Calculated properties

We ran PET-MAD-S 1.6 (machine-learned potential) on TaRuCN (space group P4/mmm) and found that its lowest zone-center optical phonon frequency (negative if imaginary) is -140.4 cm⁻¹. We ran LDA on Na₂Be₂AsSb (space group P6̄m2) (remark: doubtful) and found that its incompressibility is 48 GPa. When CdSnO3 (space group R32) (+1.6% biaxial strain in the (11-20) plane) is calculated with PBEsol (remark: doubtful), the direction-averaged hole mass m_h (harmonic mean) is 1.599 mₑ. We ran TPSS on Ta₂Nb₂VN₅ (space group Imm2) (remark: doubtful: it includes the strain energy of another functional's geometry) and found that its ΔE_f is -0.94 eV per atom. We ran r²SCAN+D3(BJ) on WTiSe₂Te₂ (space group P3m1) and found that its density is 7.488 g/cm³, its mean NN distance is 2.612 angstrom, its lattice parameter a is 3.504 angstrom, its unit cell dimension c is 13.45 angstrom and its mean bond length between the Ti site and its 6 nearest neighbours is 2.648 angstrom. When AgCd (space group P6̄m2) is calculated with revPBE, the density of states within about 0.2 eV of the Fermi energy is 0.320 states/eV per atom, the average electron speed at the Fermi level is 12.61 10⁵ m/s, the Voigt–Reuss–Hill shear modulus is 22.89 GPa, the E_Hill is 61.86 GPa, the elastic stiffness c11 is 90.98 GPa and the elastic stiffness c12 is 59.06 GPa. When CdPTe₃ (space group C2/m) ((001) biaxial strain, ε_∥ = +3.6%, ε_⊥ = 0) is calculated with PBEsol+D3(BJ) (remark: doubtful: the gap is so narrow that the bands may be inverted), the electron effective mass is 0.12 mₑ. When Mn2SeSO8 (space group Amm2) (no spin) is calculated with r2SCAN, the total energy relative to the ferromagnetically initialized calculation is 2623 meV per Mn atom. When In₄Te₂SeS (space group Cm) ((100) biaxial strain, ε_∥ = -2.25%, ε_⊥ = 0) is calculated with HSE06@PBE, the calculated min. direct gap is 0.970 eV. We ran r2SCAN on Cd₅SSe₂Te₂ (space group Imm2) and found that its volume per atom is 30.6 A^3/atom. When B32 LiAl is calculated with PBE, the density of states within about 0.2 eV of the Fermi energy is 0.173 states/eV per atom and the average electron speed at the Fermi level is 5.640 10⁵ m/s. When Mo₄S₇Se (space group P3m1) is calculated with PBE+D3(BJ), the volume per atom is 17.6 A^3/atom.